First-principles data

At the HSE level, neutral Sb$_{\mathrm{Al}}$ in titanium aluminum antimonide (Ti$_{10}$Al$_{3}$Sb$_{3}$) [No. 189] (supercell size: 32 atoms) shows a density of states within about 0.4 eV of the Fermi level of 0.517 states/eV per atom.